DFT results

[r2SCAN meta-GGA] S6Sn3Te2Zr (Cm), Br replacing S (site 2 of 4), on 1 of 12 sublattice sites: substitutional energy = -0.39 eV
[DFT-LDA] CuMg2Sc (P4mm), neutral Cu monovacancy, simulation box of 32 atoms: electronic DOS in a window of about ±0.4 eV centered on the Fermi energy = 0.767 states/eV per atom
[DFT (PBEsol)] Al5Co4V (P4/mmm), (110) surface, 7.9 Å thick film: work function = 4.79 eV
[HISS] PS4Sc (P-1), 2D sheet, 2L: valence band maximum below the vacuum level = 7.55 eV